First-principles data

crystal, space group, case, functional, phonon frequency below which 50% of the heat is carried for a grain size of 100 nm [cm-1], phonon frequency below which 90% of the heat is carried for a grain size of 100 nm [cm-1]
BiMgCo3O8, R-3m, at 600 K, r2SCAN+U, 128, 288